Computed values

DD-PBE0 predicts that rhombohedral perovskite lanthanum gallate has a calculated max. energy gap near E_F of 5.847 eV and a calculated highest occupied to lowest unoccupied eigenvalue gap of 5.847 eV. When LaGaO3 (orthorhombic perovskite, Pnma) is measured, the band gap is 4.4 eV. LDA predicts that a 2D sheet of Ti₂PSe₂ (R3̄m, No. 166) (1 monolayer) (remark: doubtful: it includes the strain energy of another functional's geometry) has a formation energy per atom of -1.20 eV/atom.